* rubidium sodium cadmium telluride (RbNaCdTe2) (I-4m2, tetragonal): DD-r2SCANH calculated band gap 2.28 eV
* yttrium niobium oxide (Y6NbO12) (R-3, rhombohedral): r2SCAN heat of formation -3.62 eV/atom